{"formula": "cubic BAs", "sg": "F-43m, #216", "case": "substitutional molybdenum impurity at the boron site, defect conc. 1E20/cm3, q = +1, 2 unpaired e⁻, excl. free-carrier scattering", "xc": "HSE06 (partly with r²SCAN force constants) + T-matrix and Boltzmann transport", "remark": "the same calculation in r2SCAN missed its lab check on dopants that give free carriers; leaves out scattering by the defect's spin or reorientation; from a small supercell, whose images affect the defect strongly", "lattice thermal conductivity at 300 K (free paths limited by boundaries to 20 nm) [W/(m K)]": 17.4, "lattice thermal conductivity at 300 K (free paths limited by boundaries to 100 nm) [W/(m K)]": 40.9, "lattice thermal conductivity at 300 K (free paths limited by boundaries to 1000 nm) [W/(m K)]": 68.7}
{"formula": "wurtzite AlN", "case": "substitutional lead impurity at the aluminum site, q = -1, defect density 1×10²⁰ cm⁻³, without phonon-carrier scattering, orientational average", "xc": "r²SCAN + T-matrix and Boltzmann transport", "remark": "this method missed its lab check on dopants that give free carriers", "lattice thermal conductivity at 300 K (with only the defect's mass change) [W/(m K)]": 118}
{"formula": "4H-SiC", "sg": "P63mc, #186", "case": "substitutional molybdenum impurity at the silicon site, 4H polytype, quasicubic silicon site, +2 charge state, defect density 1 × 10²⁰ cm⁻³, without phonon-electron scattering, orientational average", "xc": "PBEsol (partly with r²SCAN force constants) + T-matrix and Boltzmann transport", "remark": "the same calculation in r2SCAN missed its lab check on dopants that give free carriers; the defect's scattering is probably a little low; from a small supercell, whose images affect the defect strongly", "lattice thermal conductivity at 300 K (with only the defect's force-constant change) [W/(m K)]": 259}
{"formula": "zinc-blende GeSi", "sg": "F-43m, #216", "case": "substitutional gallium impurity at the germanium site, ordered approximant, net defect charge -1 e, e-ph scattering omitted", "xc": "r²SCAN + T-matrix and Boltzmann transport", "remark": "this method missed its lab check on dopants that give free carriers; the real, disordered material conducts heat much less well", "lattice thermal conductivity at 300 K (1e17 defects/cm³) [W/(m K)]": 128, "lattice thermal conductivity at 300 K (1e18 defects/cm³) [W/(m K)]": 128, "lattice thermal conductivity at 300 K (1e19 defects/cm³) [W/(m K)]": 126, "lattice thermal conductivity at 300 K (1e20 defects/cm³) [W/(m K)]": 115, "lattice thermal conductivity at 300 K (1e21 defects/cm³) [W/(m K)]": 75.9}
{"formula": "cubic diamond (C)", "case": "oxygen substitutional, neutral defect with 2 unpaired electrons", "xc": "r²SCAN + T-matrix and Boltzmann transport", "remark": "this method missed its lab check; leaves out scattering by the defect's spin or reorientation", "lattice thermal conductivity at 300 K (1e17 defects/cm³) [W/(m K)]": 2330, "lattice thermal conductivity at 300 K (1e18 defects/cm³) [W/(m K)]": 2230, "lattice thermal conductivity at 300 K (1e19 defects/cm³) [W/(m K)]": 1680, "lattice thermal conductivity at 300 K (1e20 defects/cm³) [W/(m K)]": 789, "lattice thermal conductivity at 300 K (1e21 defects/cm³) [W/(m K)]": 308}
{"formula": "ZnInGaO4", "sg": "R3m", "case": "Na on Ga's site, ordered model, charge -2, no free-carrier scattering, averaged over directions", "xc": "PBEsol (partly with r²SCAN force constants) + T-matrix and Boltzmann transport", "remark": "the same calculation in r2SCAN missed its lab check on dopants that give free carriers; the defect's scattering is probably a little low; the real, disordered material conducts heat much less well", "lattice thermal conductivity at 300 K (1e17 defects/cm³) [W/(m K)]": 23.2, "lattice thermal conductivity at 300 K (1e18 defects/cm³) [W/(m K)]": 23.2, "lattice thermal conductivity at 300 K (1e19 defects/cm³) [W/(m K)]": 22.7, "lattice thermal conductivity at 300 K (1e20 defects/cm³) [W/(m K)]": 19.8, "lattice thermal conductivity at 300 K (1e21 defects/cm³) [W/(m K)]": 12.1}
{"formula": "β-Si3N4", "sg": "P63/m", "case": "Nb on Si's site, charge +1, no free-carrier scattering, 1e20 defects/cm³, averaged over directions", "xc": "PBEsol (partly with r²SCAN force constants) + T-matrix and Boltzmann transport", "remark": "the same calculation in r2SCAN missed its lab check on dopants that give free carriers; the defect's scattering is probably a little low; may not be converged in the phonon mesh; this method makes the pure crystal's conductivity far too high", "lattice thermal conductivity at 300 K (with only the defect's force-constant change) [W/(m K)]": 95.0}
{"formula": "corundum (Al2O3)", "case": "substitutional cobalt impurity at the aluminum site, defect conc. 1E20/cm3, q = -1, 3 unpaired e⁻, excl. free-carrier scattering", "xc": "r²SCAN + T-matrix and Boltzmann transport", "remark": "this method missed its lab check on dopants that give free carriers; the defect's scattering is probably a little low; leaves out scattering by the defect's spin or reorientation", "lattice thermal conductivity at 300 K (perpendicular to c) [W/(m K)]": 32.5, "lattice thermal conductivity at 300 K (along c) [W/(m K)]": 33.2}
{"formula": "cubic GaAs", "case": "substitutional iron impurity at the gallium site, charge q = 0, 2S = 5, n_def = 1×10²⁰ cm⁻³", "xc": "HSE06 (partly with r²SCAN force constants) + T-matrix and Boltzmann transport", "remark": "the same calculation in r2SCAN missed its lab check; leaves out scattering by the defect's spin or reorientation; the change in the bonds probably reaches beyond the atoms calculated", "lattice thermal conductivity at 300 K (free paths limited by boundaries to 20 nm) [W/(m K)]": 6.84, "lattice thermal conductivity at 300 K (free paths limited by boundaries to 100 nm) [W/(m K)]": 14.8, "lattice thermal conductivity at 300 K (free paths limited by boundaries to 1000 nm) [W/(m K)]": 27.0}
{"formula": "monoclinic Ga2O3", "case": "oxygen vacancies, 4-fold coordinated O site, defect charge +2, 1e20 defects per cm³, isotropic average, scattering by free carriers not included", "xc": "PBEsol (partly with r²SCAN force constants) + T-matrix and Boltzmann transport", "remark": "the same calculation in r2SCAN missed its lab check on dopants that give free carriers; the defect's scattering is probably a little low; a lower structure may have been missed; this charge state may not be the stable one", "lattice thermal conductivity at 300 K (free paths limited by boundaries to 20 nm) [W/(m K)]": 4.97, "lattice thermal conductivity at 300 K (free paths limited by boundaries to 100 nm) [W/(m K)]": 7.68, "lattice thermal conductivity at 300 K (free paths limited by boundaries to 1000 nm) [W/(m K)]": 11.4}
{"formula": "BN", "sg": "F-43m, #216", "case": "substitutional hafnium impurity at the boron site, net charge +1 per defect, number density 1 x 10^20/cm^3, scattering by free charge carriers excluded", "xc": "HSE06 (partly with r²SCAN force constants) + T-matrix and Boltzmann transport", "remark": "the same calculation in r2SCAN missed its lab check on dopants that give free carriers; the defect's scattering is probably a little low; from a small supercell, whose images affect the defect strongly", "lattice thermal conductivity at 300 K (free paths limited by boundaries to 20 nm) [W/(m K)]": 56.3, "lattice thermal conductivity at 300 K (free paths limited by boundaries to 100 nm) [W/(m K)]": 133, "lattice thermal conductivity at 300 K (free paths limited by boundaries to 1000 nm) [W/(m K)]": 211}
{"formula": "alpha-GaN", "case": "substitutional beryllium impurity at the gallium site, direction-averaged, defect charge -1, carrier-phonon scattering not included", "xc": "HSE06 (partly with r²SCAN force constants) + T-matrix and Boltzmann transport", "remark": "the same calculation in r2SCAN missed its lab check on dopants that give free carriers; the defect's scattering is probably a little low", "lattice thermal conductivity at 300 K (1e17 defects/cm³) [W/(m K)]": 238, "lattice thermal conductivity at 300 K (1e18 defects/cm³) [W/(m K)]": 237, "lattice thermal conductivity at 300 K (1e19 defects/cm³) [W/(m K)]": 223, "lattice thermal conductivity at 300 K (1e20 defects/cm³) [W/(m K)]": 162, "lattice thermal conductivity at 300 K (1e21 defects/cm³) [W/(m K)]": 73.5}